Simulation summary

crystal  system  theory  remark  BE(Mg 2p3/2) relative to E_vac of the surface prior to adsorption (single-line experimental calibration) [eV]
bare MgO(100)  surface Mg atom (bonded to 5 O, and to O of the adsorbate; 0.1 Å above the adsorbate-free surface's top heavy atom; one of 2 alike) beside intact adsorbed MoO2Cl2, coverage 0.71 per nm²  PBEsol ΔSCF on r2SCAN+rVV10 geometries  its lab check passed, but had no case like this; its calibration, in a metal, may not carry over; a bond of the surface opens  53.69